DFT results

## WS2, isolated sheet, biaxial strain ε_∥ = -1%
PBE results
E(ε) − E(0): 3.478 meV atom⁻¹
avg. in-plane σ_2D (tension > 0): -1.837 N/m

## ε-SnCu3 (Pmmn), +1.5% isotropic strain within the (001) plane
PET-OMAD-S (machine-learned potential) results
E(ε) − E(0): 2.857 meV atom⁻¹
avg. in-plane stress (+ = tension): 2.107 GPa

## SnTiBa2O6 (P4/mmm), under biaxial strain of -2.25% in the (001) plane, other dimensions fixed
rigid-ion Morse (force field) results
E(ε) − E(0): 16.74 meV atom⁻¹
avg. in-plane stress (+ = tension): -9.470 GPa

## CuP2BiSe6 (P-31c), uniaxial strain ∥ [11-20]: -0.75%
PBE+D3(BJ) results
E(ε) − E(0): 0.232 meV atom⁻¹
uniaxial tensile stress (negative in compression): -0.396 GPa